[r2SCAN] LuBrI2 (P21/m): calculated E_g = 2.91 eV
[v2-sregTM] SrAuGaN (No. 129): calculated E_g = 0.00 eV
[RS-DDH] CsKSe (P42/mmc), on the lattice of CsKS: calculated E_g = 3.34 eV
[PBEsol] Hf2ZrIr6Pt3 (C2/m), +1.5% biaxial strain in the (001) plane, other dimensions held: calculated E_g = 0.00 eV